Simulation summary

- amorphous oxide with a metal composition of In:Ga:Zn = 1:3:6, Ga atom (neighbours O at 1.82, 1.84 and 1.85 Å; H at 1.70 Å; nearest metal Zn at 2.95 Å; 1.7 Å from the defect) at an O vacancy holding one H (charge +1; as H on metal; the missing O was bonded to 1 In, 1 Ga and 2 Zn; nearest metals Ga at 1.9 Å, Zn at 2.0 Å, Zn at 2.4 Å, In at 2.8 Å and Zn at 3.6 Å): HSE06 on r²SCAN geometries (remark: such values missed their lab check; a learned potential made the glass) quadrupole coupling C_Q of ⁷¹Ga 26.3 MHz, field-gradient asymmetry η 0.16
- amorphous-phase Ga2O3, Ga atom (bonded to 5 O; 3.75 Å from the defect) at interstitial H (charge -1; as H on metal; nearest metals Ga at 1.6 Å, Ga at 2.1 Å, Ga at 2.8 Å, Ga at 2.8 Å and Ga at 3.5 Å): LAK on r²SCAN geometries (remark: such values missed their lab check; a learned potential made the glass; usually not the lowest form at this charge) quadrupole coupling C_Q of ⁷¹Ga 13.4 MHz
- amorphous-phase InGaZnO4, Ga atom (bonded to 4 O; 3.67 Å from the defect) at interstitial H (charge +1; as a hydroxyl; nearest metals Ga at 2.6 Å, In at 2.6 Å, Zn at 2.6 Å, Zn at 2.9 Å and Ga at 3.2 Å): r2SCAN (remark: such values missed their lab check; a learned potential made the glass; includes a lasting rearrangement of the glass; the sign means little, as η is near 1) quadrupole coupling C_Q of ⁷¹Ga 15.8 MHz, field-gradient asymmetry η 0.97
- amorphous In-Ga-Zn oxide (In:Ga:Zn = 1:3:2), Ga atom (bonded to 4 O; 2.82 Å from the defect) at interstitial H (charge -1; as a hydroxyl; nearest metals Zn at 2.5 Å, In at 2.7 Å, Ga at 2.8 Å, In at 2.8 Å and In at 3.0 Å): LAK on r²SCAN geometries (remark: such values missed their lab check; a learned potential made the glass; metals trap two of the electrons, and in HSE06 such forms are almost never as stable as charge +1; includes a lasting rearrangement of the glass; the sign means little, as η is near 1) quadrupole coupling C_Q of ⁷¹Ga -13.6 MHz